LiCa2F5 in C2/c by GGA-PBE → mass per unit volume 3.09 g/cm^3, E_hull (compound itself excluded from the hull) 37 meV atom⁻¹, cohesion energy 5.04 eV atom⁻¹
FeTa2Se6 in P63/mcm by HSE06 hybrid DFT → calculated band gap Eg 1.55 eV
GaNd₂Ge₂ in Cmcm, no. 63 by r2SCAN meta-GGA (remark: 4f moments left out) → net spin moment 0.00 μ_B/atom
Fe₄KO₇ in P312, no. 149 by r2SCAN meta-GGA → mass per unit volume 4.05 g/cm^3, E_hull (compound itself excluded from the hull) -22 meV atom⁻¹, cohesion energy 4.97 eV atom⁻¹, DOS at EF 0.26 per eV per atom